HISS run on tetragonal Ga₈NiMg₂ (P4/mmm), neutral Mg vacancy (VMg), 33 atoms/cell finished: average DOS within approximately ±0.4 eV of the Fermi level = 0.288 states/eV per atom
MS-PBEl run on monoclinic NiCo₄ (C2/m), (100) slab, 7.1 Å slab (remark: doubtful: it includes the strain energy of another functional's geometry) finished: surface energy per unit area = 2.6 J/m2
r2SCAN meta-GGA run on Pt5GaAs (P4/mmm), Sn substituting for As, 1 in 4 finished: energy of substitution = 0.1 eV
AM05 run on tetragonal Al₆InP₇ (I4̄m2) finished: calculated max. energy gap near EF = 1.387 eV, calculated energy gap between occupied and unoccupied states = 1.387 eV
r2SCAN meta-GGA run on monoclinic RuSc₂LiO₆ (P2₁/c), Ca substituting for Sc (CaSc), 1 of 8 replaced (remark: not the ground state) finished: energy of substitution = 3.1 eV
GGA-PBEsol run on Zr3C2Si (P63/mmc), neutral C vacancy, 36-atom cell, from the pure elements finished: energy of formation = 2.4 eV
optB86b-vdW run on orthorhombic BiF₂Cl (Cmcm), (001) slab, 14.3 Å slab finished: ionisation energy = 8.1 eV
r2SCAN+D4 run on monoclinic Ga₂SeS (P2/m), two-dimensional (2D) nanosheet, 1L finished: ionisation energy = 6.2 eV
GGA-PBEsol run on Ta4PdIr11 (Amm2), close pair (remark: doubtful) finished: pair interaction energy E_int (negative values indicate attraction) = -0.017 eV
vdW-DF3-opt1 run on tetragonal Mo₂Ti₂N₃ (I4/mmm) (remark: doubtful: it includes the strain energy of another functional's geometry) finished: enthalpy of formation = -1.3 eV per atom
PET-MAD-S 1.6 (machine-learned potential) run on monoclinic MoNbB (P2₁/m) finished: volume per atom = 13 A^3/atom
r2SCAN meta-GGA run on Mg2CdS2Se (Cmc21) finished: volume per atom = 25 A^3/atom
GGA-PBEsol run on CaC2-type barium peroxide, Si substituting for O (SiO), 1 of 16 replaced finished: calculated max. energy gap near EF = 1.188 eV, calculated energy gap between occupied and unoccupied states = 0.354 eV
HSE06 hybrid DFT run on Zr6FeSi2 (P31m), neutral Si vacancy, 27-atom cell finished: average DOS within approximately ±0.4 eV of the Fermi level = 0.828 states/eV per atom
HSE06 hybrid DFT run on NaLiO2 (P63/mmc), (11-20) surface, 8.2 Å film finished: calculated lowest direct band-gap energy E_dir = 3.662 eV
GGA-PBEsol run on MnAsSe (P21/c), (001) surface, 10.7 Å film finished: net magnetization = 0.3 μB per atom